DFT results

Ti3SiC2 (P63/mmc), Ca migration by the vacancy mechanism, on Si's site, paired with a vacancy of Si
functional: r2SCAN meta-GGA
remark: this method missed its lab check
activation energy of diffusion at a fixed vacancy concentration: 0.97 eV

RhAl (rhodium aluminide) (Pm-3m), Sn diffusion by exchange with a vacancy, starting from Sn_Rh + V_Rh, lowest-energy pair with Sn moved to the Al site
functional: optB86b-vdW on r2SCAN geometries
remark: the same calculation in r2SCAN missed its lab check; may not be converged with the cell's size; an upper bound
activation energy of diffusion at a fixed vacancy concentration: 2.87 eV

MoC (molybdenum monocarbide) (P-6m2), Sn diffusion by exchange with a vacancy, replacing molybdenum, with a molybdenum-site vacancy as its partner
functional: PBEsol on r2SCAN geometries
remark: the same calculation in r2SCAN missed its lab check
activation energy of diffusion at a fixed vacancy concentration: 2.80 eV

RuSi (Pm-3m), Ti migration by the vacancy mechanism, on Si's site, paired with a vacancy of Si
functional: optB86b-vdW on r2SCAN geometries
remark: the same calculation in r2SCAN missed its lab check
activation energy of diffusion at a fixed vacancy concentration: 3.56 eV

TaC (tantalum carbide) (Fm-3m), Ga diffusion by exchange with a vacancy, replacing carbon, with a carbon-site vacancy as its partner
functional: optB86b-vdW on r2SCAN geometries
remark: the same calculation in r2SCAN missed its lab check
activation energy of diffusion at a fixed vacancy concentration: 3.30 eV

intermetallic ScAl (Pm-3m), Ga diffusion by exchange with a vacancy, replacing aluminum, with an aluminum-site vacancy as its partner
functional: r2SCAN meta-GGA
remark: this method missed its lab check; the whole cell distorts, so it may depend on the cell's size; an upper bound
activation energy of diffusion at a fixed vacancy concentration: 2.66 eV

NbN (P-6m2), Cd migration by the vacancy mechanism, on Nb's site, paired with a vacancy of Nb
functional: optB86b-vdW on r2SCAN geometries
remark: the same calculation in r2SCAN missed its lab check
activation energy of diffusion at a fixed vacancy concentration: 2.47 eV

Mo3Si (trimolybdenum silicide) (Pm-3n), vanadium diffusion by exchange with a vacancy, replacing molybdenum, with a molybdenum-site vacancy as its partner
functional: r2SCAN meta-GGA
remark: this method missed its lab check
activation energy of diffusion at a fixed vacancy concentration: 3.07 eV

Ru2Al3 (I4/mmm), Sb migration by the vacancy mechanism, starting from Sb on Ru's site and a vacancy of Ru, whose lowest pair has Sb moved to Al's site
functional: optB86b-vdW on r2SCAN geometries
remark: the same calculation in r2SCAN missed its lab check; an upper bound
activation energy of diffusion at a fixed vacancy concentration: 2.86 eV

V2AlC (vanadium aluminum carbide) (P63/mmc), Zr diffusion by exchange with a vacancy, replacing aluminum, with an aluminum-site vacancy as its partner
functional: PBEsol on r2SCAN geometries
remark: the same calculation in r2SCAN missed its lab check; an upper bound
activation energy of diffusion at a fixed vacancy concentration: 0.81 eV

AuAl2 (Fm-3m), Ag migration by the vacancy mechanism, on Al's site, paired with a vacancy of Al
functional: r2SCAN meta-GGA
remark: this method missed its lab check
activation energy of diffusion at a fixed vacancy concentration: 0.94 eV

RuTi (Pm-3m), Ga migration by the vacancy mechanism, on Ru's site, paired with a vacancy of Ru
functional: PBEsol on r2SCAN geometries
remark: the same calculation in r2SCAN missed its lab check; an upper bound
activation energy of diffusion at a fixed vacancy concentration: 4.06 eV

ZrN (Fm-3m), Os migration by the vacancy mechanism, on Zr's site, paired with a vacancy of Zr
functional: optB86b-vdW on r2SCAN geometries
remark: the same calculation in r2SCAN missed its lab check; a structure wasn't relaxed in its final electronic state
activation energy of diffusion at a fixed vacancy concentration: 2.71 eV

IrSi (iridium monosilicide) (Pnma), Mn diffusion by exchange with a vacancy, Ir-site species + V_Ir pair, cell setting with b < a < c
functional: RPBE on r2SCAN geometries
remark: the same calculation in r2SCAN missed its lab check
activation energy of diffusion at a fixed vacancy concentration: 2.42 eV

intermetallic OsAl (Pm-3m), Hf diffusion by exchange with a vacancy, replacing aluminum, with an aluminum-site vacancy as its partner
functional: PBEsol on r2SCAN geometries
remark: the same calculation in r2SCAN missed its lab check
activation energy of diffusion at a fixed vacancy concentration: 4.10 eV

TaB2 (P6/mmm), Re migration by the vacancy mechanism, on Ta's site, paired with a vacancy of Ta
functional: r2SCAN meta-GGA
remark: this method missed its lab check; the ideal crystal is unstable in this method
activation energy of diffusion at a fixed vacancy concentration: 4.91 eV